At the SevenNet-0 (machine-learned potential) level, zinc-blende boron phosphide (F-43m) (strained +4.5% in shear between [110] and [001]) shows a softest optical mode frequency at q = 0 (negative if unstable) of 568.5 cm⁻¹.
According to BLYP, La6Sn2ON (Fm-3m) has a DOS within ~0.4 eV of EF of 0.922 states/eV per atom and a mixing energy relative to La3SnO and La3SnN in the Pm-3m structure of -10.98 meV atom⁻¹.
At the SevenNet-0 (machine-learned potential) level, NbO (Pm-3m) (+3% biaxial strain in the (110) plane) (remark: without LO-TO splitting) shows a highest phonon wavenumber at q = 0 (without LO–TO splitting) of 382 cm⁻¹.
According to LDA (VWN), Ni2Co3Pd (P-6m2) (-1.5% biaxial strain in the (11-20) plane) has a magnetization M of 1.13 μ_B/atom.
At the PET-MAD-S 1.6 (machine-learned potential) level, CsNa2P (R-3m) shows a mean atomic volume of 32.2 A^3/atom.
According to PBEsol, AlC2Ti5 (P-6m2) has a resistivity ρ at 300 K of 30.7 μΩ·cm.
At the MACE-MPA-0 (machine-learned potential) level, PPt5Ti (P4/mmm) (strained +0.75% in shear between [110] and [001]) shows a softest optical mode frequency at q = 0 (negative if unstable) of 71.17 cm⁻¹.
According to HSE06, Mg4SSeTe2 (Amm2) has a mean atomic volume of 28.8 A^3/atom.
At the PET-OMat-S (machine-learned potential) level, BiPb2Sr (P4/mmm) (biaxially strained by +1.6% in the (110) plane) shows a softest optical mode frequency at q = 0 (negative if unstable) of 16.91 cm⁻¹.
At the PET-OMAD-S (machine-learned potential) level, HfRh2Pd (P4/mmm) shows a mean atomic volume of 14.9 A^3/atom.
According to PET-OMat-S (machine-learned potential), Ag2Se3Si (C2/c) has a mean atomic volume of 26.0 A^3/atom.
According to LDA, Li2CdSiTe4 (I-42m) has a θD from elastic constants of 163.2 K.